Computed values

- Pt6Zn5Al intermetallic in Immm: DFT-r2SCAN modulus of rigidity (G) 78.2 GPa, elastic modulus (E) 207 GPa, negative ratio of transverse to axial strain 0.33, theoretical density 14.9 g/cm3, bulk modulus 199 GPa, universal anisotropy index A^U 0.38
- YMg4Co intermetallic in Pmma: DFT-r2SCAN modulus of rigidity (G) 29.6 GPa, elastic modulus (E) 73.9 GPa, negative ratio of transverse to axial strain 0.25, theoretical density 3.13 g/cm3, bulk modulus 49.3 GPa, universal anisotropy index A^U 1.9